Calculated properties

According to HSE06, the (11-20) surface of SrRuGe3 (P63/mmc) (12.3 Å film) has a near-Fermi-level density of states (DOS, window half-width ≈ 0.4 eV) of 0.337 states/eV per atom. According to PBEsol, MgTiCu4 (P4/mmm) has a near-Fermi-level density of states (DOS, window half-width ≈ 0.4 eV) of 0.564 states/eV per atom, a spin polarization around the Fermi energy of 7.42 % and a maximum local spin moment of 0.272 μ_B. At the HSE06 level, Al substituting for Ge in IrRhGe4 (Fddd) (1/16 substitution) shows a near-Fermi-level density of states (DOS, window half-width ≈ 0.4 eV) of 0.337 states/eV per atom. According to PBEsol, P substituting for Bi in Mg2InBi (P4/mmm) (1/8 substitution) has a near-Fermi-level density of states (DOS, window half-width ≈ 0.4 eV) of 0.390 states/eV per atom.